Computed values

clean Mo(110), band of the symmetric Si-C stretch of CH3 bonded to Mo and Si (one mode per cell) at the reacting site before the step F* + SiMe3* → SiMe3F (earlier: SiMe3F dissociates at its bond to F), lateral cell size 1.1 nm²; rev-vdW-DF2; ⟨d⟩ of the stretching bonds: 1.929 Å
clean (010) surface of β-Ga2O3, F atom (bonded to Mo; F-Mo 1.81 Å; one of 2 alike) of intact adsorbed MoF6, adsorbed at an areal density of 0.73/nm²; PBEsol ΔSCF on r2SCAN+rVV10 geometries (remark: its lab check passed, but had no case like this; the surface is metastable, as it has a lower form; partly dissociated, with a bond stretched by over 18%; at best metastable, as a reacted form is lower; a bond of the surface opens; less sure, as electrons probably drifted into a level that the hole pulls down); F 1s core ionization energy (relative to the vacuum level of the surface with no adsorbate, calibrated using one experimental peak): 690.91 eV
hafnium zirconium oxide HfZrO4 [No. 7], pair made of Mg incorporated on the Hf sublattice and La incorporated on the Hf sublattice, ordered alloy, lowest-energy configuration for each charge state; r2SCAN (remark: the pair may not be bound; not checked against measurements); Ω_rel for q = -3 with EF at the valence-band maximum: 16.5 Å^3; relaxation volume of the defect with charge -3, electron chemical potential at the CBM: 10.2 Å^3; dΔE_f/dε for (001) in-plane biaxial strain (positive in tension), q = -3, εF = 0 at the VBM: -259 meV/%; rate of change of formation energy with axial tensile strain, stress applied along [100] only, charge -3, electron chemical potential at the valence band maximum: -1 meV/%
a free-standing (111) film of 4 cation layers cut from brookite (Pbca) TiO2, indexed on a 9.2 × 5.4 × 5.1 Å cell, with 7 H2O taken up on each face per 74 Å² cell; r2SCAN on r2SCAN+rVV10 geometries (remark: the same calculation in r2SCAN+rVV10 missed its lab check); specific surface energy (mean of both faces, relative to the crystal and free H2O at 0 K): -0.46 J/m²; adsorption energy per H2O relative to the bare film (negative if favorable): -0.962 eV